1. cesium thorium oxide Cs2ThO3 (space group No. 193): r2SCAN meta-GGA crystal density 6.43 g/cm3, E_compound − E_competing phases 111 meV per atom, crystal binding energy relative to isolated atoms 5.22 eV per atom [expt.: Cs2ThO3 (cubic): density 6.349 g/cm³ (theoretical (X-ray) density)]
2. GeP2 (space group No. 121): r2SCAN+rVV10 calculated band gap 1.41 eV
3. cesium yttrium tungsten oxide Cs2Y2W3O13 (space group No. 15): r2SCAN meta-GGA magnetic moment per atom 0.00 μB per atom
4. NaBaSb (space group P-62m): r2SCAN+rVV10 me* 0.37 m₀